First-principles data

## zinc(II) oxide (ZnO), P substituting for O, q = -1, C3v
PBEsol at r²SCAN's lattice results
mean P–Zn distance (defect P to 4 Zn neighbours): 2.212 Å